Calculated properties

Crystal & System & Method & Remark & Result \\
\hline
Si(100)-(2×1) slab fully H-capped at the dimers, one H per dimer atom & etch step Cl2(g) → Cl (on a further Si) + Cl (on the site's own Si and its neighbour Si), with the surface's Si-Si parted (the first reaction of Cl2 near the Si-H end group's bond of (*Si)2(*SiH)SiH), 1.18 nm^2 surface supercell & r²SCAN+rVV10 & - & ZPE correction to the activation energy from the adsorbed state -0.01 eV; zero-point energy correction to the transition-state energy, relative to the separated reactants 0.00 eV; ZPE correction to the adsorption energy before reaction 0.01 eV; zero-point vibrational energy correction to the reaction energy, separated reactants to product 0.04 eV \\
amorphous SiO2 with 4.1 F per nm² & ligand transfer F* + Al(CH3)3 → CH3* + AlF(CH3)2, which hands CH3 to a top Si atom (originally bonded to 3 O and 1 F), 1.45 nm² cell & r²SCAN+rVV10 & one patch of a glass that a learned potential made & ZPE correction to the activation energy from the adsorbed state 0.04 eV; zero-point energy correction to the transition-state energy, relative to the separated reactants 0.08 eV; ZPE correction to the adsorption energy before reaction 0.04 eV; zero-point energy correction to the reaction energy, from separated reactants to separated products 0.04 eV \\
H/Si(110) surface, H-covered everywhere but the reaction site & reaction BH3(g) → BH2* + H* (dissociative adsorption) at two bonded surface atoms (bare Ge and bare Ge), periodic surface cell, 1.25 nm² & r²SCAN+rVV10 & - & ZPE correction to the activation barrier, relative to the adsorbed state -0.05 eV; zero-point energy correction to the transition-state energy relative to the separated reactants 0.06 eV; ZPE correction to the adsorption energy of the unreacted adsorbed state 0.11 eV; zero-point vibrational energy (ZPVE) correction to the reaction energy of the product relative to the separated reactants 0.07 eV \\